the reaction CCH2CH2CO* → CCHCH2CO* + H* on Ru(0001) / harmonic transition-state theory on optB88-vdW//rev-vdW-DF2 (remark: the same calculation in rev-vdW-DF2 missed its lab check on barriers) / log10(k_1/s⁻¹), forward step, T = 200 °C 7.9 / log10(k_1/s⁻¹), forward step, T = 300 °C 8.8 / log10(k_1/s⁻¹), forward step, T = 400 °C 9.4 / base-10 logarithm of the per-site reverse rate constant in s⁻¹ at 300 °C and unit coverages 8.1
reaction CH4* → CH3* + H* on Al-terminated θ-CuAl2(001) precovered with 4.1 CH3 per nm², 1.46 nm² cell / harmonic transition-state theory on rev-vdW-DF2 (remark: this method missed its lab check on clean surfaces' barriers; the surface itself rearranges) / log10(k_1/s⁻¹), forward step, T = 200 °C -4.2 / log10(k_1/s⁻¹), forward step, T = 300 °C -1.6 / log10(k_1/s⁻¹), forward step, T = 400 °C 0.2 / base-10 logarithm of the per-site reverse rate constant in s⁻¹ at 300 °C and unit coverages 2.1 / log10 of the reactive sticking coefficient at 300 °C, neglecting site blocking by the layer -12.3
reaction RuCp2* → Ru(cyclo[CCHCHCHCH])(Cp)* + H* on Al-terminated RuAl(100) / harmonic transition-state theory on rev-vdW-DF2 (remark: this method missed its lab check on barriers; the barrier may be too low, as DFT didn't follow the whole path) / log10(k_1/s⁻¹), forward step, T = 200 °C 3.4 / log10(k_1/s⁻¹), forward step, T = 300 °C 4.9 / log10(k_1/s⁻¹), forward step, T = 400 °C 6.0 / base-10 logarithm of the per-site reverse rate constant in s⁻¹ at 300 °C and unit coverages -9.4 / log10 of the probability of reaction per surface impingement from the gas at 300 °C -6.5
the reaction CH3CH(C)NC(CH3)N* → CH3C(N)N* + CH3CHC* on Co(0001) / harmonic transition-state theory on r²SCAN+rVV10//rev-vdW-DF2 (remark: the same calculation in rev-vdW-DF2 missed its lab check on barriers) / log10(k_1/s⁻¹), forward step, T = 200 °C 8.9 / log10(k_1/s⁻¹), forward step, T = 300 °C 9.7 / log10(k_1/s⁻¹), forward step, T = 400 °C 10.2 / base-10 logarithm of the per-site reverse rate constant in s⁻¹ at 300 °C and unit coverages 5.1
surface decomposition of CH3CH* to CH3C* + H* on the Al termination of Al3Ti(110) / harmonic transition-state theory on rev-vdW-DF2 (remark: this method missed its lab check on barriers) / log10(k_1/s⁻¹), forward step, T = 200 °C 9.2 / log10(k_1/s⁻¹), forward step, T = 300 °C 9.9 / log10(k_1/s⁻¹), forward step, T = 400 °C 10.4 / base-10 logarithm of the per-site reverse rate constant in s⁻¹ at 300 °C and unit coverages 10.8
reaction Mo(C6H6)* → Mo(cyclo[CCHCHCHCHCH])* + H* on Si-terminated hexagonal MoSi2(10-11) / harmonic transition-state theory on r²SCAN+rVV10//rev-vdW-DF2 (remark: the same calculation in rev-vdW-DF2 missed its lab check on barriers) / log10(k_1/s⁻¹), forward step, T = 200 °C -7.5 / log10(k_1/s⁻¹), forward step, T = 300 °C -3.9 / log10(k_1/s⁻¹), forward step, T = 400 °C -1.3 / base-10 logarithm of the per-site reverse rate constant in s⁻¹ at 300 °C and unit coverages -2.5
H-transfer step from adsorbed CH2CHCHC to the Mo(110) surface, CH2CHCHC* → CHCHCHC* + H* / harmonic transition-state theory on rev-vdW-DF2 (remark: this method missed its lab check on barriers) / log10(k_1/s⁻¹), forward step, T = 200 °C 10.9 / log10(k_1/s⁻¹), forward step, T = 300 °C 11.4 / log10(k_1/s⁻¹), forward step, T = 400 °C 11.7 / base-10 logarithm of the per-site reverse rate constant in s⁻¹ at 300 °C and unit coverages 4.9
reaction Rh(acac)* → Rh* + acac* on Rh(111), acac: acetylacetonate / harmonic transition-state theory on optB88-vdW//rev-vdW-DF2 (remark: the same calculation in rev-vdW-DF2 missed its lab check on barriers; the saddle has no imaginary mode on a rigid slab) / log10(k_1/s⁻¹), forward step, T = 200 °C 6.0 / log10(k_1/s⁻¹), forward step, T = 300 °C 7.1 / log10(k_1/s⁻¹), forward step, T = 400 °C 7.8 / base-10 logarithm of the per-site reverse rate constant in s⁻¹ at 300 °C and unit coverages 10.1
bond cleavage in Ta(NH2)Cl* yielding Ta(NH2)* + Cl* on ε-TaN(10-11) terminated by N atoms / harmonic transition-state theory on optB88-vdW//rev-vdW-DF2 (remark: the same calculation in rev-vdW-DF2 missed its lab check on barriers) / log10(k_1/s⁻¹), forward step, T = 200 °C 6.0 / log10(k_1/s⁻¹), forward step, T = 300 °C 7.1 / log10(k_1/s⁻¹), forward step, T = 400 °C 7.9 / base-10 logarithm of the per-site reverse rate constant in s⁻¹ at 300 °C and unit coverages 9.4
elementary step CNH* → NH* + C* on the silicon-terminated (011) surface of IrSi (indexed with b < a < c) / harmonic transition-state theory on rev-vdW-DF2 (remark: this method missed its lab check on barriers) / log10(k_1/s⁻¹), forward step, T = 200 °C -10.3 / log10(k_1/s⁻¹), forward step, T = 300 °C -6.2 / log10(k_1/s⁻¹), forward step, T = 400 °C -3.3 / base-10 logarithm of the per-site reverse rate constant in s⁻¹ at 300 °C and unit coverages 8.4
SiN(CH3)2_ads + H_ads -> HN(CH3)2_ads + Si_ads on NbSi2(10-12) (Si-terminated) / harmonic transition-state theory on r²SCAN+rVV10//rev-vdW-DF2 (remark: the same calculation in rev-vdW-DF2 missed its lab check on barriers; the saddle is only one stage's, and another may be higher; DFT didn't follow the whole path) / log10 of the forward rate constant in s⁻¹ at 200 °C, per site at unit coverages -3.0 / log10 of the forward rate constant in s⁻¹ at 300 °C, per site at unit coverages -0.4 / log10 of the forward rate constant in s⁻¹ at 400 °C, per site at unit coverages 1.5 / base-10 logarithm of the per-site reverse rate constant in s⁻¹ at 300 °C and unit coverages 6.2
the reaction CH2NH2* → CH2NH* + H* on Si-terminated TiSi(210) (axes b < c < a) / harmonic transition-state theory on r²SCAN+rVV10//rev-vdW-DF2 (remark: the same calculation in rev-vdW-DF2 missed its lab check on barriers) / log10(k_1/s⁻¹), forward step, T = 200 °C 1.9 / log10(k_1/s⁻¹), forward step, T = 300 °C 3.9 / log10(k_1/s⁻¹), forward step, T = 400 °C 5.3 / base-10 logarithm of the per-site reverse rate constant in s⁻¹ at 300 °C and unit coverages 3.5
the reaction Al(N(CH3)2)2I* → Al(N(CH3)2)I* + N(CH3)2* on Al-terminated γ-TiAl(110) / harmonic transition-state theory on rev-vdW-DF2 (remark: this method missed its lab check on barriers) / log10(k_1/s⁻¹), forward step, T = 200 °C 5.3 / log10(k_1/s⁻¹), forward step, T = 300 °C 6.7 / log10(k_1/s⁻¹), forward step, T = 400 °C 7.7 / base-10 logarithm of the per-site reverse rate constant in s⁻¹ at 300 °C and unit coverages 6.1 / log10 of the probability of reaction per surface impingement from the gas at 300 °C 0.0
the reaction Al(CH3CH(CH2)CH3)Br2* → AlBr2* + CH3CH(CH2)CH3* on Al/Sc-terminated Al3Sc(111) / harmonic transition-state theory on optB88-vdW//rev-vdW-DF2 (remark: the same calculation in rev-vdW-DF2 missed its lab check on barriers) / log10(k_1/s⁻¹), forward step, T = 200 °C 0.8 / log10(k_1/s⁻¹), forward step, T = 300 °C 2.7 / log10(k_1/s⁻¹), forward step, T = 400 °C 4.1 / base-10 logarithm of the per-site reverse rate constant in s⁻¹ at 300 °C and unit coverages 6.8 / log10 of the probability of reaction per surface impingement from the gas at 300 °C 0.0
the reaction CH2* + O* → CH* + OH* on Cu(111) / harmonic transition-state theory on rev-vdW-DF2 (remark: this method missed its lab check on barriers) / log10 of the forward rate constant in s⁻¹ at 200 °C, per site at unit coverages 3.2 / log10 of the forward rate constant in s⁻¹ at 300 °C, per site at unit coverages 4.9 / log10 of the forward rate constant in s⁻¹ at 400 °C, per site at unit coverages 6.1 / base-10 logarithm of the per-site reverse rate constant in s⁻¹ at 300 °C and unit coverages 4.0
reaction CH2C* → CH2* + C* on Si-terminated HfSi(210) (axes b < c < a) / harmonic transition-state theory on r²SCAN+rVV10//rev-vdW-DF2 (remark: the same calculation in rev-vdW-DF2 missed its lab check on barriers) / log10(k_1/s⁻¹), forward step, T = 200 °C -9.4 / log10(k_1/s⁻¹), forward step, T = 300 °C -5.4 / log10(k_1/s⁻¹), forward step, T = 400 °C -2.7
the reaction CHCHCCHCH* → CHCHC* + C2H2* on Ni-terminated δ-Ni2Si(100) (axes b < a < c) / harmonic transition-state theory on rev-vdW-DF2 (remark: this method missed its lab check on barriers) / log10(k_1/s⁻¹), forward step, T = 200 °C -1.2 / log10(k_1/s⁻¹), forward step, T = 300 °C 1.3 / log10(k_1/s⁻¹), forward step, T = 400 °C 3.0 / base-10 logarithm of the per-site reverse rate constant in s⁻¹ at 300 °C and unit coverages 4.8
the reaction SiClN(CH3)2* → SiN(CH3)2* + Cl* on Si-terminated MnP-type RhSi(011) (axes b < a < c) / harmonic transition-state theory on rev-vdW-DF2 (remark: this method missed its lab check on barriers; no saddle, as the path falls straight to the products) / log10(k_1/s⁻¹), forward step, T = 200 °C 9.4 / log10(k_1/s⁻¹), forward step, T = 300 °C 10.2 / log10(k_1/s⁻¹), forward step, T = 400 °C 10.7 / base-10 logarithm of the per-site reverse rate constant in s⁻¹ at 300 °C and unit coverages 12.5
*MoO(NH3) → *MoO + *NH3 on β-Mo2N(001) (Mo/N-terminated) / harmonic transition-state theory on RPBE//rev-vdW-DF2 / log10(k_1/s⁻¹), forward step, T = 200 °C 1.0 / log10(k_1/s⁻¹), forward step, T = 300 °C 3.1 / log10(k_1/s⁻¹), forward step, T = 400 °C 4.6
reaction HMe-amd* → Me-amd* + H* on Ru/Si-terminated CsCl-type RuSi(110), HMe-amd: N,N'-dimethylacetamidine, Me-amd: N,N'-dimethylacetamidinate / harmonic transition-state theory on r²SCAN+rVV10//rev-vdW-DF2 (remark: the same calculation in rev-vdW-DF2 missed its lab check on barriers) / log10(k_1/s⁻¹), forward step, T = 200 °C 6.1 / log10(k_1/s⁻¹), forward step, T = 300 °C 7.1 / log10(k_1/s⁻¹), forward step, T = 400 °C 7.9 / base-10 logarithm of the per-site reverse rate constant in s⁻¹ at 300 °C and unit coverages 3.7 / log10 of the probability of reaction per surface impingement from the gas at 300 °C 0.0
SiF2I2* → SiFI2* + F* on Ni/Si-terminated NiSi(111) / harmonic transition-state theory on r²SCAN+rVV10//rev-vdW-DF2 (remark: the same calculation in rev-vdW-DF2 missed its lab check on barriers; only an estimate, as no saddle converged) / log10(k_1/s⁻¹), forward step, T = 200 °C 1.2 / log10(k_1/s⁻¹), forward step, T = 300 °C 3.2 / log10(k_1/s⁻¹), forward step, T = 400 °C 4.6 / base-10 logarithm of the per-site reverse rate constant in s⁻¹ at 300 °C and unit coverages -10.7 / log10 of the probability of reaction per surface impingement from the gas at 300 °C -8.8
dissociation of adsorbed SiH2Cl2 into SiH2Cl* and Cl* on Si-terminated C54 TiSi2(111) / harmonic transition-state theory on r²SCAN+rVV10//rev-vdW-DF2 (remark: the same calculation in rev-vdW-DF2 missed its lab check on barriers; only an estimate, as no saddle converged) / log10(k_1/s⁻¹), forward step, T = 200 °C 10.6 / log10(k_1/s⁻¹), forward step, T = 300 °C 11.0 / log10(k_1/s⁻¹), forward step, T = 400 °C 11.2 / base-10 logarithm of the per-site reverse rate constant in s⁻¹ at 300 °C and unit coverages 8.7 / log10 of the probability of reaction per surface impingement from the gas at 300 °C -1.3
WCl5* → WCl4* + Cl* on the Si-terminated tetragonal WSi2(112) surface / harmonic transition-state theory on optB88-vdW//rev-vdW-DF2 (remark: the same calculation in rev-vdW-DF2 missed its lab check on barriers; a reactant or product has no intact minimum; further bonds break past the saddle) / log10(k_1/s⁻¹), forward step, T = 200 °C 12.0 / log10(k_1/s⁻¹), forward step, T = 300 °C 12.2 / log10(k_1/s⁻¹), forward step, T = 400 °C 12.3 / log10 of the probability of reaction per surface impingement from the gas at 300 °C 0.0
Co(CH2CHCH2)(CO)2* → Co(CO)2* + CH2CHCH2* on Al/Co-terminated CoAl(110) / harmonic transition-state theory on optB88-vdW//rev-vdW-DF2 (remark: the same calculation in rev-vdW-DF2 missed its lab check on barriers; no saddle was found on the path) / log10(k_1/s⁻¹), forward step, T = 200 °C 4.7 / log10(k_1/s⁻¹), forward step, T = 300 °C 6.3 / log10(k_1/s⁻¹), forward step, T = 400 °C 7.5 / base-10 logarithm of the per-site reverse rate constant in s⁻¹ at 300 °C and unit coverages 5.2
decomposition of adsorbed CCHCC to adsorbed CCHC and adsorbed atomic carbon on the Ir(211) surface / harmonic transition-state theory on RPBE//rev-vdW-DF2 / log10(k_1/s⁻¹), forward step, T = 200 °C -2.4 / log10(k_1/s⁻¹), forward step, T = 300 °C 0.3 / log10(k_1/s⁻¹), forward step, T = 400 °C 2.2 / base-10 logarithm of the per-site reverse rate constant in s⁻¹ at 300 °C and unit coverages -3.4
CH3CH(CH3)NCH2* → CH3CH(CH3)NCH* + H* on Al/Ni-terminated NiAl(110) / harmonic transition-state theory on RPBE//rev-vdW-DF2 / log10(k_1/s⁻¹), forward step, T = 200 °C 8.8 / log10(k_1/s⁻¹), forward step, T = 300 °C 9.6 / log10(k_1/s⁻¹), forward step, T = 400 °C 10.1 / base-10 logarithm of the per-site reverse rate constant in s⁻¹ at 300 °C and unit coverages 7.5 / log10 of the probability of reaction per surface impingement from the gas at 300 °C -9.1
the reaction Al(Me-amd)* → Al* + Me-amd* on Al/Ir-terminated IrAl(110), Me-amd: N,N'-dimethylacetamidinate / harmonic transition-state theory on r²SCAN+rVV10//rev-vdW-DF2 (remark: the same calculation in rev-vdW-DF2 missed its lab check on barriers; the saddle has no imaginary mode on a rigid slab; DFT didn't follow the whole path) / log10(k_1/s⁻¹), forward step, T = 200 °C -3.8 / log10(k_1/s⁻¹), forward step, T = 300 °C -1.3 / log10(k_1/s⁻¹), forward step, T = 400 °C 0.5 / base-10 logarithm of the per-site reverse rate constant in s⁻¹ at 300 °C and unit coverages 9.5
the reaction MoH2Cp2* + H* → MoH2(Cp)* + CpH* on Si-terminated Mo3Si(110) / harmonic transition-state theory on optB88-vdW//rev-vdW-DF2 (remark: the same calculation in rev-vdW-DF2 missed its lab check on barriers; the saddle is only one stage's, and another may be higher; DFT didn't follow the whole path) / log10 of the forward rate constant in s⁻¹ at 200 °C, per site at unit coverages 6.9 / log10 of the forward rate constant in s⁻¹ at 300 °C, per site at unit coverages 8.0 / log10 of the forward rate constant in s⁻¹ at 400 °C, per site at unit coverages 8.8 / base-10 logarithm of the per-site reverse rate constant in s⁻¹ at 300 °C and unit coverages -4.4
reaction Al(C2H5)2(Cp)* → Al(C2H5)2* + (Cp)* on Al-terminated Al3Ta(110) / harmonic transition-state theory on rev-vdW-DF2 (remark: this method missed its lab check on barriers) / log10(k_1/s⁻¹), forward step, T = 200 °C 11.1 / log10(k_1/s⁻¹), forward step, T = 300 °C 11.4 / log10(k_1/s⁻¹), forward step, T = 400 °C 11.6 / base-10 logarithm of the per-site reverse rate constant in s⁻¹ at 300 °C and unit coverages 4.7 / log10 of the probability of reaction per surface impingement from the gas at 300 °C 0.0
RhCl* → Rh* + Cl* step on the mixed Al–Rh-terminated RhAl(110) slab / harmonic transition-state theory on optB88-vdW//rev-vdW-DF2 (remark: the same calculation in rev-vdW-DF2 missed its lab check on barriers) / log10(k_1/s⁻¹), forward step, T = 200 °C 11.5 / log10(k_1/s⁻¹), forward step, T = 300 °C 11.7 / log10(k_1/s⁻¹), forward step, T = 400 °C 11.8 / base-10 logarithm of the per-site reverse rate constant in s⁻¹ at 300 °C and unit coverages 11.0
reaction Ti(N(CH3)2)2Cp(NH)* → Ti(N(CH3)2)2(Cp)* + NH* on N/Ti-terminated TiN(100) / harmonic transition-state theory on r²SCAN+rVV10//rev-vdW-DF2 (remark: the same calculation in rev-vdW-DF2 missed its lab check on barriers; only an estimate, as no saddle converged) / log10(k_1/s⁻¹), forward step, T = 200 °C -7.1 / log10(k_1/s⁻¹), forward step, T = 300 °C -3.7 / log10(k_1/s⁻¹), forward step, T = 400 °C -1.3 / base-10 logarithm of the per-site reverse rate constant in s⁻¹ at 300 °C and unit coverages 3.6
surface decomposition of SiH2Br* to SiH2* + Br* on the Si termination of TaSi2(10-12) / harmonic transition-state theory on RPBE//rev-vdW-DF2 / log10(k_1/s⁻¹), forward step, T = 200 °C 10.6 / log10(k_1/s⁻¹), forward step, T = 300 °C 11.0 / log10(k_1/s⁻¹), forward step, T = 400 °C 11.2 / base-10 logarithm of the per-site reverse rate constant in s⁻¹ at 300 °C and unit coverages 7.4